Calculated properties

At the rev-vdW-DF2 level, the reaction AlH3(N(CH3)3)* → AlH2(N(CH3)3)* + H* on Al-terminated γ-TiAl(110) precovered with 8.8 CH3 per nm² (cell cross-section 1.37 nm^2) (remark: this method missed its lab check on clean surfaces' barriers; the surface itself rearranges; the layer rearranges into a lower form than its reference; it may split as it lands; counts from the reactant's rearranged layer; the search may have missed a lower arrangement of the layer; may include a further rebuilding of the surface; the layer is metastable) shows an activation barrier relative to the adsorbed reactant of 0.78 eV.
According to optB88-vdW//rev-vdW-DF2, the reaction Rh(acac)(cod)* → Rh(cod)* + acac* on Rh(111) precovered with 23.5 B per nm² (1.57 nm² cell, acac: acetylacetonate, cod: 1,5-cyclooctadiene) (remark: the same calculation in rev-vdW-DF2 missed its lab check on clean surfaces' barriers; the surface itself rearranges; an adsorbed state may be short-lived; the layer has a lower arrangement that the search missed; the barrier may be far too high, as the path may not begin at the reactant's lowest pose; the saddle has no imaginary mode on a rigid slab; the search may have missed a lower arrangement of the layer; DFT didn't follow the whole path; the saddle is mainly another motion than the bond's breaking) has an activation barrier relative to the adsorbed reactant of 0.48 eV.
At the optB88-vdW//rev-vdW-DF2 level, the reaction Al(CH3)* → Al* + CH3* on Al/Cu-terminated η2-CuAl(001) (axes b < c < a) (remark: the same calculation in rev-vdW-DF2 missed its lab check) shows an activation barrier relative to the adsorbed reactant of 0.39 eV.
At the rev-vdW-DF2 level, the surface reaction SiH₃N(CH₃)₂(ad) → SiH₂N(CH₃)₂(ad) + H(ad) on the Si termination of C54-TiSi₂(111) in the presence of 13.2 preadsorbed F atoms per nm² (cell cross-section 1.36 nm^2) (remark: this method missed its lab check on clean surfaces' barriers; the surface itself rearranges; the layer rearranges into a lower form than its reference; it may split as it lands; the layer has a lower arrangement that the search missed; the barrier may be too high, as the path starts above the reactants' lowest state; counts from the reactant's rearranged layer; the top may be too high, as its layer is in a higher form than the reactant's; the search may have missed a lower arrangement of the layer; may include a further rebuilding of the surface; the layer is metastable) shows an activation barrier relative to the adsorbed reactant of 1.31 eV.
According to optB88-vdW//rev-vdW-DF2, the reaction MoO2Cl2* → MoO2Cl* + Cl* on Si-terminated tetragonal MoSi2(112) precovered with 4.0 N(CH3)2 per nm² (1.24 nm² cell) (remark: the same calculation in rev-vdW-DF2 missed its lab check on clean surfaces' barriers; the surface itself rearranges; it may split as it lands; the saddle has no imaginary mode on a rigid slab) has an activation barrier relative to the adsorbed reactant of 0.15 eV.
According to r2SCAN+rVV10//rev-vdW-DF2, the Hf(NH₃)Cl* fragmentation step giving HfCl* + NH₃* on a HfN(100) slab with an Hf/N mixed termination (remark: the same calculation in rev-vdW-DF2 missed its lab check; the saddle is mainly another motion than the bond's breaking) has an activation barrier relative to the adsorbed reactant of 0.73 eV.
According to RPBE//rev-vdW-DF2, the reaction Ru(cymene)(tmm)* → Ru(cyclo[C(CH(CH3)2)CHCHC(CH2)CHCH])(tmm)* + H* on Ru(0001) precovered with 3.8 NH per nm² (1.59 nm² cell, cymene: p-cymene, tmm: trimethylenemethane) (remark: the reactant is unbound in this method, so this means little) has an activation barrier relative to the adsorbed reactant of 0.24 eV.
According to rev-vdW-DF2, the reaction iPr-amd* → CH3CH(CH3)NC(CH3)NC(CH3)CH3* + H* on Al-terminated NiAl(100) (iPr-amd: N,N'-diisopropylacetamidinate) (remark: this method missed its lab check) has an activation barrier relative to the adsorbed reactant of 0.63 eV.
According to RPBE//rev-vdW-DF2, the reaction SiF2CH3* → SiFCH3* + F* on Si-terminated ZrSi2(021) (axes c < a < b) has an activation barrier relative to the adsorbed reactant of 1.27 eV.
At the optB88-vdW//rev-vdW-DF2 level, dissociation of adsorbed SiH₃Cl into SiH₂Cl* and H* on Si-terminated CoSi₂(111) bearing 1.8 PF₃ per nm² (cell cross-section 1.12 nm^2) (remark: the same calculation in rev-vdW-DF2 missed its lab check on clean surfaces' barriers; the saddle is mainly another motion than the bond's breaking; DFT didn't follow the whole path) shows an activation barrier relative to the adsorbed reactant of 0.65 eV and a reverse reaction barrier with respect to separately adsorbed products of 1.32 eV.
At the RPBE//rev-vdW-DF2 level, the reaction H₂* → 2 H* on Cl-precovered (6.9 nm⁻²), Al/Rh-terminated RhAl(110) (cell cross-section 1.01 nm^2) shows an activation barrier relative to the adsorbed reactant of 0.08 eV, a reverse reaction barrier with respect to separately adsorbed products of 0.30 eV and a transition-state energy relative to that on the clean surface, both referenced to the gas phase of 0.22 eV.
According to RPBE//rev-vdW-DF2, the bond scission of adsorbed COH that gives CO* and H* on iridium (100) has an activation barrier relative to the adsorbed reactant of 0.89 eV.